Computed values

[r2SCAN+rVV10] unsupported (11-20) slab of corundum-type α-Ga2O3 (space group R-3c) containing 6 cation layers, top and bottom surfaces each with 2 H2O added per 39 Å², Miller indices of the 5.0 × 5.0 × 13.4 Å cell (remark: not checked against measurements): cation layer 1 effective coordination number (layers numbered from the surface, mean of top and bottom) = 5.2, cation layer 2 effective coordination number (layers numbered from the surface, mean of top and bottom) = 5.6, cation layer 3 effective coordination number (layers numbered from the surface, mean of top and bottom) = 5.7
[r2SCAN+rVV10] a free-standing (001) film of 8 cation layers cut from polar orthorhombic (Pca21) Hf0.5Zr0.5O2, polar axis c, Hf and Zr in alternate planes, with 2 H2O taken up on each face and 1 × (H⁺ taken off on the positive face and H⁺ added on the negative face) per 26 Å² cell (remark: not checked against measurements): eff. coordination no., cation layer 1 from the positive-polarization side = 6.7, eff. coordination no., cation layer 2 from the positive-polarization side = 6.8, eff. coordination no., cation layer 3 from the positive-polarization side = 6.8, eff. coordination no., cation layer 4 from the positive-polarization side = 6.8, eff. coordination no., cation layer 5 from the positive-polarization side = 6.8, eff. coordination no., cation layer 6 from the positive-polarization side = 6.8
[r2SCAN+rVV10] free-standing (100) slab of tetragonal (P42/nmc) HfO2 with 8 cation layers, top and bottom surfaces each with 4 H2O added per 37 Å², Miller indices of the 3.6 × 3.6 × 5.2 Å cell (remark: not checked against measurements; it may have no barrier to the lower form; some molecules are loosely bound and turn easily; sensitive to the arrangement of H; only metastable): effective co-ordination number of cation layer 1, counting inwards from the face whose vacuum level is higher = 6.6, effective co-ordination number of cation layer 2, counting inwards from the face whose vacuum level is higher = 7.0, effective co-ordination number of cation layer 3, counting inwards from the face whose vacuum level is higher = 7.0, effective co-ordination number of cation layer 4, counting inwards from the face whose vacuum level is higher = 6.7, effective co-ordination number of cation layer 5, counting inwards from the face whose vacuum level is higher = 6.9, effective co-ordination number of cation layer 6, counting inwards from the face whose vacuum level is higher = 6.6
[r2SCAN+rVV10] a free-standing (11-20) film of 5 cation layers cut from hexagonal (P-3m1) La2O3, indexed on a 3.9 × 3.9 × 6.1 Å cell, bare (remark: not checked against measurements): cation layer 1 effective coordination number (layers numbered from the surface, mean of top and bottom) = 4.1, cation layer 2 effective coordination number (layers numbered from the surface, mean of top and bottom) = 6.3, cation layer 3 effective coordination number (layers numbered from the surface, mean of top and bottom) = 6.1
[r2SCAN+rVV10] 3-cation-layer free-standing (110) slab of NaCl-type MgO (Fm-3m), no adsorbates (remark: not checked against measurements): cation layer 1 effective coordination number (layers numbered from the surface, mean of top and bottom) = 4.0, cation layer 2 effective coordination number (layers numbered from the surface, mean of top and bottom) = 6.0
[r2SCAN+rVV10] substrate-free ZrO2 film with a thickness of 8 cation layers, cut parallel to the (101) plane of the polar Pca21 crystal, polar direction c, 37 Å² surface cell with 1 H⁺ attached to the negative face and 1 Cl⁻ to the positive face (remark: not checked against measurements): eff. coordination no., cation layer 1 from the positive-polarization side = 5.1, eff. coordination no., cation layer 2 from the positive-polarization side = 6.7, eff. coordination no., cation layer 3 from the positive-polarization side = 6.8, eff. coordination no., cation layer 4 from the positive-polarization side = 6.8, eff. coordination no., cation layer 5 from the positive-polarization side = 6.7, eff. coordination no., cation layer 6 from the positive-polarization side = 6.7
[r2SCAN+rVV10] unsupported (01-12) slab of corundum-type α-Al2O3 (space group R-3c) containing 8 cation layers, top and bottom surfaces each with 3 H2O added per 24 Å², Miller indices of the 4.8 × 4.8 × 13.0 Å cell (remark: not checked against measurements): cation layer 1 effective coordination number (layers numbered from the surface, mean of top and bottom) = 5.8, cation layer 2 effective coordination number (layers numbered from the surface, mean of top and bottom) = 5.8, cation layer 3 effective coordination number (layers numbered from the surface, mean of top and bottom) = 5.8, cation layer 4 effective coordination number (layers numbered from the surface, mean of top and bottom) = 5.8
[r2SCAN+rVV10] free-standing (100) film of 2 cation layers cut from body-centred tetragonal (P42/mnm) AlN, indexing cell: 5.3 × 5.3 × 3.1 Å, adsorbates: none (remark: not checked against measurements; the film left that phase as it relaxed, and what it became depends on the search): cation layer 1 effective coordination number (layers numbered from the surface, mean of top and bottom) = 3.2
[r2SCAN+rVV10] substrate-free film of 6 cation layers cut parallel to (100) from crystalline TiO2 of the α-PbO2 structure type (Pbcn), indexing cell: 4.5 × 5.5 × 4.9 Å, adsorbates: none (remark: not checked against measurements): cation layer 1 effective coordination number (layers numbered from the surface, mean of top and bottom) = 4.5, cation layer 2 effective coordination number (layers numbered from the surface, mean of top and bottom) = 5.8, cation layer 3 effective coordination number (layers numbered from the surface, mean of top and bottom) = 5.7
[r2SCAN+rVV10] wurtzite ZnO (10-10) slab model (space group P63mc, 6 cation layers, no substrate), +2% in-plane biaxial strain, unpassivated (remark: not checked against measurements): cation layer 1 effective coordination number (layers numbered from the surface, mean of top and bottom) = 3.4, cation layer 2 effective coordination number (layers numbered from the surface, mean of top and bottom) = 4.0, cation layer 3 effective coordination number (layers numbered from the surface, mean of top and bottom) = 4.0